{"formula": "TaSnSe4", "sg": "P2/m", "case": "atomically thin sheet, 1-layer", "xc": "LDA", "remark": "doubtful: it includes the strain energy of another functional's geometry", "formation energy per atom [eV atom⁻¹]": -0.5}
{"formula": "ordered Mg0.5Zn0.5Cl2", "sg": "P2/m", "case": "neutral Zn monovacancy (VZn), 24-atom supercell, referenced to the pure elements", "xc": "PET-OMat-S+D3(BJ) (machine-learned potential)", "formation enthalpy [eV]": 5.3}
{"formula": "BaSnS2", "sg": "P21/c", "case": "(010) surface, thickness t = 18.1 Å", "xc": "HSE06@PBE", "ionization potential [eV]": 4.3}
{"formula": "Pb5SSe2Te2", "sg": "R3m", "xc": "PBEsol", "average volume per atom [A^3/atom]": 30}
{"formula": "Ga2Al3As4Sb", "sg": "R3m", "xc": "PET-MAD-S 1.6 (machine-learned potential)", "frequency of the lowest Γ-point optical mode (negative values denote imaginary frequencies) [1/cm]": 44.56}
{"formula": "ReO3-type tungsten(VI) oxide", "case": "neutral W monovacancy (VW), supercell of 32 atoms, under oxygen-rich conditions", "xc": "PBE", "remark": "doubtful: it includes the strain energy of another functional's geometry", "formation enthalpy [eV]": 9.2}
{"formula": "MgZn2Te3", "sg": "P3m1", "xc": "HSE06@PBE", "calculated E_g^dir [eV]": 2.237}
{"formula": "Na2AgSb", "sg": "Cmcm", "xc": "revPBE", "remark": "doubtful: it includes the strain energy of another functional's geometry", "formation energy per atom [eV atom⁻¹]": -0.4}